| crystal | system | theory | remark | ¹⁷O isotropic hfcc [MHz] | principal ¹⁷O HFCC (smallest in magnitude) [MHz] | principal ¹⁷O HFCC (middle in magnitude) [MHz] | oxygen-17 principal hyperfine parameter A of largest magnitude [MHz] |
|---|---|---|---|---|---|---|---|
| amorphous InGaZnO4 cooled from the melt at 270 K/ps | O atom (neighbours Ga at 1.85 Å (which has 4 O), Zn at 1.92 Å (4 O), In at 2.09 Å (4 O); 2.61 Å from the defect) at an O vacancy (charge +1; the missing O was bonded to 2 In and 2 Zn; nearest metals Zn at 1.9 Å, In at 2.2 Å, In at 2.3 Å, Zn at 2.5 Å and Zn at 3.2 Å) | LAK on r2SCAN geometries | not checked against measurements; a learned potential made the glass; this form is never the stable one in HSE06 | -86.0 | -78.0 | -79.0 | -100 |
| amorphous In-Ga-Zn oxide (In:Ga:Zn = 4:1:1) | O atom (neighbours Ga at 1.84 Å (which has 4 O), Ga at 1.97 Å (4 O), In at 2.15 Å (5 O), Zn at 2.43 Å (4 O); 2.61 Å from the defect) at interstitial H (charge 0; as H on metal; nearest metals Zn at 1.8 Å, Zn at 2.3 Å, Zn at 2.3 Å, Ga at 2.3 Å and Ga at 2.5 Å) | LAK on r2SCAN geometries | a learned potential made the glass; the structure isn't a minimum in HSE06; this form is never the stable one in HSE06 | -23.5 | -14.0 | -14.1 | -42.3 |